With PW91, we obtain for the (112̄0) facet of trigonal Hg₃SeTe₂ (space group No. 156) (9.0 Å film) an ionization energy of 5.0 eV.